First-principles data

crystal	symmetry	case	method	result
Ba6In2O8(O2)	I4/m	-	an optimally tuned hybrid (PBE-based, with a spin-orbit correction)	computed excess of the least direct gap over the band gap, by the optimally tuned hybrid 0.00 eV
monoclinic TlScO<sub>2</sub>(OH)<sub>2</sub>	Pm, No. 6	(11-1) slab	r²SCAN+rVV10	surface energy 0.9 J/m²
monoclinic RaSc<sub>8</sub>As<sub>4</sub>Se<sub>6</sub>	P2/m, No. 10	-	r²SCAN	volume 24 Å³ per atom
tetragonal BaSnSb<sub>2</sub>	I4/mcm, No. 140	(110) slab	r²SCAN+rVV10	surface energy 0.6 J/m²
trigonal Zn<sub>23</sub>TiSe<sub>24</sub>	P3m1, No. 156	(11-20) slab	the study of adsorption in HSE06 (starting from r²SCAN+rVV10's structures)	adsorption energy of CH3 by HSE06 0.15 eV
tetragonal BaSrPd<sub>2</sub>B<sub>2</sub>N<sub>2</sub>	P4/nmm, No. 129	-	r²SCAN	volume 16 Å³ per atom
cubic Zn<sub>4</sub>Be<sub>12</sub>Se<sub>15</sub>	I-43m, No. 217	(211) slab	r²SCAN+rVV10	surface energy 0.9 J/m²
rock-salt hafnium monocarbide	Fm-3m, No. 225	neutral carbon vacancy	r²SCAN	energy of a vacancy of the most electronegative element 1.51 eV; change of the net moment by a vacancy 0.00 μB